## orthorhombic Y3NiSi2 (Pnma)
DFT (PBE) results
lattice constant a: 11.26 Å
lattice constant b: 4.113 Å
lattice constant c: 11.30 Å

## NaTaSO2 (P4/mmm), -2% biaxial strain in the (110) plane
DFT (LDA) results
lattice constant a: 3.886 Å
lattice constant c: 4.815 Å
density: 6.123 g/cm³
mean distance to the nearest neighbour: 2.188 Å
shortest distance from Na to its first shell of neighbours: 2.701 Å
longest distance from Na to its first shell of neighbours: 2.794 Å